amorphous InGaZnO4 (cooled at 3 K/ps), Ga atom (bonded to 5 O; 3.49 Å from the defect) at an O vacancy holding one H (charge -1; as H on metal; the missing O was bonded to 3 In; nearest metals In at 1.9 Å, In at 1.9 Å, In at 2.0 Å, Zn at 2.9 Å and Ga at 3.5 Å) by HSE06 on r2SCAN geometries (remark: such values missed their lab check; a learned potential made the glass; metals trap two of the electrons, and in HSE06 such forms are almost never as stable as charge +1; includes a lasting rearrangement of the glass) -> ⁷¹Ga quadrupolar coupling constant C_Q -22.0 MHz